crystal	functional	remark	result
Pnma PbBr2(001) on R-3 In6WO12(0001)	r2SCAN+rVV10 with HSE06 band edges	this method missed its lab check	electron barrier from In6WO12 into PbBr2 0.59 eV
trigonal Pr2O3(0001) deposited on GeSb2Te4(0001)	r2SCAN+rVV10 with HSE06 band edges	4f levels left out; this method missed its lab check	electron barrier from GeSb2Te4 into Pr2O3 2.39 eV